1. MnCuGa in P63/mmc, (10-10) surface, 10.6 Å film: r²SCAN magnetic moment 1.2 μ_B/atom
2. La6IrCo in R-3, Pd substituting for Co, 1 in 4: AM05 density of states within about 0.4 eV of the Fermi energy 1.212 states/eV per atom
3. Y2MnZrS6 in R3: r²SCAN largest single-site spin moment (m_max) 4.409 μ_B
4. YAgTe2O8 in I-4, niobium substitutional on tellurium (NbTe) (site 1 of 2), 1 out of 8: r²SCAN net spin magnetisation per cell 1 μ_B, largest single-site spin moment (m_max) 0.178 μ_B
5. scandium(III) telluride in Fddd: HSEsol calculated E_g (direct) 0.621 eV
6. Sc3RuCo2Sn3(10-10) in P-62m, d_slab = 6.4 Å: r²SCAN (remark: doubtful: it includes the strain energy of another functional's geometry) surface energy per unit area 1.6 J m-2
7. TiNb3CN3(11-20) in R3m, d_slab = 7.7 Å: GGA-PBEsol work function 3.7 eV
8. La2ScIr4Ga3 in C222, silver substitutional on iridium (AgIr) (site 3 of 3), 1 out of 12: r2SCAN+SOC density of states within about 0.4 eV of the Fermi energy 0.531 states/eV per atom